Simulation summary

low-density non-crystalline InGaZnO4 (mass density 5.24 g/cm³), Zn atom (bonded to 4 O; 3.59 Å from the defect) at an O vacancy with one H 2.3 Å away (charge +1; as H on metal; the missing O was bonded to 1 In, 1 Ga and 1 Zn; the metals nearest to the vacant site are In at 2.1 Å, Zn at 2.4 Å, Ga at 3.3 Å, In at 3.5 Å and Zn at 3.7 Å) | r2SCAN (remark: such values missed their lab check; a learned potential made the glass; includes a lasting rearrangement of the glass) | ⁶⁷Zn quadrupolar coupling constant C_Q: -31.1 MHz | asymmetry parameter η of the electric field gradient tensor: 0.64
amorphous oxide of In and Zn in the atomic ratio 2:1, Zn atom (bonded to 4 O; 3.00 Å from the defect) at interstitial H (charge -1; as H on metal; nearest metals Zn at 1.6 Å, Zn at 2.2 Å, Zn at 2.7 Å, In at 2.8 Å and Zn at 3.0 Å) | LAK on r²SCAN geometries (remark: such values missed their lab check; a learned potential made the glass; usually not the lowest form at this charge; includes a lasting rearrangement of the glass) | ⁶⁷Zn quadrupolar coupling constant C_Q: 22.9 MHz
amorphous Ga-Zn oxide (Ga:Zn = 1:2), Zn atom (bonded to 3 O; to 4 O without the defect; 2.52 Å from the defect) at an O vacancy (charge +2; the missing O was bonded to 1 Ga and 3 Zn; nearest metals Zn at 2.1 Å, Zn at 2.3 Å, Zn at 2.5 Å, Ga at 3.1 Å and Zn at 3.3 Å) | HSE06 on r²SCAN geometries (remark: such values missed their lab check; a learned potential made the glass; includes a lasting rearrangement of the glass) | ⁶⁷Zn quadrupolar coupling constant C_Q: 50.1 MHz
amorphous In-Ga-Zn-O (In:Ga:Zn = 1:3:6), Zn atom (bonded to 4 O at 1.87 to 2.29 Å), defect-free, quenched sample 5 | r2SCAN (remark: such values missed their lab check; a learned potential made the glass) | ⁶⁷Zn quadrupolar coupling constant C_Q: 36.1 MHz | asymmetry parameter η of the electric field gradient tensor: 0.62
amorphous In-Ga-Zn-O (In:Ga:Zn = 5:1:6), Zn atom (bonded to 4 O at 1.96 to 2.12 Å), defect-free, quenched sample 6 | HSE06 on r²SCAN geometries (remark: such values missed their lab check; a learned potential made the glass) | ⁶⁷Zn quadrupolar coupling constant C_Q: 17.3 MHz
amorphous In-Ga-Zn-O (In:Ga:Zn = 2:1:3), Zn atom (bonded to 4 O at 1.94 to 2.02 Å), defect-free, quenched sample 4 | HSE06 on r²SCAN geometries (remark: such values missed their lab check; a learned potential made the glass) | ⁶⁷Zn quadrupolar coupling constant C_Q: -7.8 MHz
amorphous In-Ga-Zn-O (In:Ga:Zn = 1:1:4), Zn atom (bonded to 4 O at 1.92 to 2.08 Å), defect-free, quenched sample 6 | r2SCAN (remark: such values missed their lab check; a learned potential made the glass) | ⁶⁷Zn quadrupolar coupling constant C_Q: 20.8 MHz | asymmetry parameter η of the electric field gradient tensor: 0.77
amorphous oxide of In and Zn in the atomic ratio 5:1, Zn atom (bonded to 5 O at 1.93 to 2.14 Å), defect-free, quenched sample 4 | r2SCAN (remark: such values missed their lab check; a learned potential made the glass) | ⁶⁷Zn quadrupolar coupling constant C_Q: -13.0 MHz | asymmetry parameter η of the electric field gradient tensor: 0.54
amorphous In-Ga-Zn oxide (In:Ga:Zn = 2:1:1), Zn atom (bonded to 4 O; 3.10 Å from the defect) at an O vacancy with one H 2.2 Å away (charge -1; as H on metal; the missing O was bonded to 1 In and 2 Ga; the metals nearest to the vacant site are Ga at 1.0 Å, Ga at 1.8 Å, In at 2.7 Å, In at 3.0 Å and Zn at 3.4 Å) | LAK on r²SCAN geometries (remark: such values missed their lab check; a learned potential made the glass; metals trap two of the electrons, and in HSE06 such forms are almost never as stable as charge +1) | ⁶⁷Zn quadrupolar coupling constant C_Q: 37.3 MHz
amorphous oxide of In and Zn in the atomic ratio 1:5, Zn atom (bonded to 4 O; 3.57 Å from the defect) at an O vacancy holding one H (charge -1; as H on metal; the missing O was bonded to 2 In and 1 Zn; nearest metals In at 1.7 Å, Zn at 1.8 Å, In at 2.6 Å, Zn at 2.8 Å and In at 3.0 Å) | r2SCAN (remark: such values missed their lab check; a learned potential made the glass; it may ionize in a larger cell; metals trap two of the electrons, and in HSE06 such forms are almost never as stable as charge +1) | ⁶⁷Zn quadrupolar coupling constant C_Q: 12.5 MHz | asymmetry parameter η of the electric field gradient tensor: 0.59
amorphous In-Ga-Zn-O (In:Ga:Zn = 1:3:2), Zn atom (bonded to 3 O at 1.83 to 1.99 Å), defect-free, quenched sample 8 | HSE06 on r²SCAN geometries (remark: such values missed their lab check; a learned potential made the glass) | ⁶⁷Zn quadrupolar coupling constant C_Q: 48.6 MHz
amorphous oxide of Ga and Zn in the atomic ratio 1:1, Zn atom (bonded to 4 O; 3.96 Å from the defect) at an O vacancy holding one H (charge +1; as H on metal; the missing O was bonded to 2 Ga and 2 Zn; nearest metals Ga at 1.8 Å, Ga at 2.1 Å, Zn at 2.4 Å, Zn at 2.4 Å and Zn at 3.5 Å) | r2SCAN (remark: such values missed their lab check; a learned potential made the glass) | ⁶⁷Zn quadrupolar coupling constant C_Q: 13.5 MHz | asymmetry parameter η of the electric field gradient tensor: 0.88
amorphous oxide of Ga and Zn in the atomic ratio 5:1, Zn atom (neighbours O at 1.95, 1.95 and 1.97 Å; H at 1.61 Å; nearest metal Ga at 2.89 Å; 1.61 Å from the defect) at interstitial H (charge -1; as H on metal; nearest metals Zn at 1.6 Å, Ga at 1.7 Å, Ga at 3.0 Å, Ga at 3.1 Å and Ga at 3.6 Å) | HSE06 on r²SCAN geometries (remark: such values missed their lab check; a learned potential made the glass; usually not the lowest form at this charge) | ⁶⁷Zn quadrupolar coupling constant C_Q: -14.5 MHz | asymmetry parameter η of the electric field gradient tensor: 0.81
amorphous In-Ga-Zn-O (In:Ga:Zn = 10:1:1), Zn atom (bonded to 4 O; 2.40 Å from the defect) at interstitial H (charge -1; as a hydroxyl; nearest metals In at 2.3 Å, Zn at 2.4 Å, In at 2.5 Å, In at 2.7 Å and In at 2.9 Å) | LAK on r²SCAN geometries (remark: such values missed their lab check; a learned potential made the glass; it may ionize in a larger cell; metals trap two of the electrons, and in HSE06 such forms are almost never as stable as charge +1; includes a lasting rearrangement of the glass) | ⁶⁷Zn quadrupolar coupling constant C_Q: 31.2 MHz
amorphous In-Zn oxide (In:Zn = 1:2), Zn atom (bonded to 3 O; to 4 O without the defect; 3.49 Å from the defect) at interstitial H (charge -1; as a hydroxyl; nearest metals Zn at 2.4 Å, Zn at 2.5 Å, Zn at 2.5 Å, Zn at 2.5 Å and In at 3.1 Å) | HSE06 on r²SCAN geometries (remark: such values missed their lab check; a learned potential made the glass; it may ionize in a larger cell; metals trap two of the electrons, and in HSE06 such forms are almost never as stable as charge +1; includes a lasting rearrangement of the glass) | ⁶⁷Zn quadrupolar coupling constant C_Q: -20.3 MHz
amorphous Ga-Zn oxide (Ga:Zn = 1:5), Zn atom (bonded to 4 O; 2.40 Å from the defect) at interstitial H (charge +1; as a hydroxyl; nearest metals Zn at 2.4 Å, Ga at 2.5 Å, Zn at 2.6 Å, Ga at 2.6 Å and Zn at 2.8 Å) | r2SCAN (remark: such values missed their lab check; a learned potential made the glass) | ⁶⁷Zn quadrupolar coupling constant C_Q: 19.7 MHz | asymmetry parameter η of the electric field gradient tensor: 0.60
amorphous oxide of In and Zn in the atomic ratio 1:1, Zn atom (bonded to 4 O; 3.28 Å from the defect) at an O vacancy (charge +2; the missing O was bonded to 1 In and 3 Zn; nearest metals In at 1.9 Å, Zn at 2.2 Å, Zn at 2.6 Å, Zn at 3.0 Å and Zn at 3.3 Å) | r2SCAN (remark: such values missed their lab check; a learned potential made the glass; includes a lasting rearrangement of the glass) | ⁶⁷Zn quadrupolar coupling constant C_Q: 16.7 MHz | asymmetry parameter η of the electric field gradient tensor: 0.68
amorphous In-Zn oxide (In:Zn = 1:3), Zn atom (bonded to 4 O at 1.88 to 2.04 Å), defect-free, quenched sample 6 | r2SCAN (remark: such values missed their lab check; a learned potential made the glass) | ⁶⁷Zn quadrupolar coupling constant C_Q: 16.6 MHz | asymmetry parameter η of the electric field gradient tensor: 0.84
amorphous oxide of Ga and Zn in the atomic ratio 2:1, Zn atom (bonded to 4 O at 1.92 to 2.06 Å), defect-free, quenched sample 7 | HSE06 on r²SCAN geometries (remark: such values missed their lab check; a learned potential made the glass) | ⁶⁷Zn quadrupolar coupling constant C_Q: 16.9 MHz
amorphous In-Ga-Zn-O (In:Ga:Zn = 3:2:1), Zn atom (bonded to 5 O; 2.35 Å from the defect) at interstitial H (charge -1; as a hydroxyl; nearest metals Zn at 2.2 Å, Zn at 2.4 Å, Zn at 2.5 Å, In at 3.0 Å and In at 3.1 Å) | HSE06 on r²SCAN geometries (remark: such values missed their lab check; a learned potential made the glass; the structure isn't a minimum in HSE06; it may ionize in a larger cell; metals trap two of the electrons, and in HSE06 such forms are almost never as stable as charge +1) | ⁶⁷Zn quadrupolar coupling constant C_Q: 16.1 MHz
amorphous In-Ga-Zn oxide (In:Ga:Zn = 1:2:1), Zn atom (bonded to 4 O; 2.75 Å from the defect) at an O vacancy with one H 3.5 Å away (charge -1; as H on metal; the missing O was bonded to 1 In and 2 Ga; the metals nearest to the vacant site are In at 1.5 Å, Ga at 1.7 Å, In at 2.6 Å, Ga at 2.9 Å and Ga at 3.2 Å) | HSE06 on r²SCAN geometries (remark: such values missed their lab check; a learned potential made the glass; metals trap two of the electrons, and in HSE06 such forms are almost never as stable as charge +1) | ⁶⁷Zn quadrupolar coupling constant C_Q: 24.6 MHz
amorphous In-Ga-Zn oxide (In:Ga:Zn = 4:1:1), Zn atom (bonded to 5 O; 3.50 Å from the defect) at interstitial H (charge +1; as a hydroxyl; nearest metals In at 2.5 Å, In at 2.6 Å, In at 2.6 Å, In at 2.7 Å and Ga at 2.8 Å) | HSE06 on r²SCAN geometries (remark: such values missed their lab check; a learned potential made the glass; the sign means little, as η is near 1) | ⁶⁷Zn quadrupolar coupling constant C_Q: -19.0 MHz
amorphous In-Ga-Zn-O (In:Ga:Zn = 3:1:1), Zn atom (bonded to 4 O; 2.78 Å from the defect) at interstitial H (charge -1; as H on metal; nearest metals Zn at 1.7 Å, In at 1.8 Å, Zn at 2.8 Å, Ga at 3.1 Å and In at 3.2 Å) | LAK on r²SCAN geometries (remark: such values missed their lab check; a learned potential made the glass; usually not the lowest form at this charge) | ⁶⁷Zn quadrupolar coupling constant C_Q: 34.6 MHz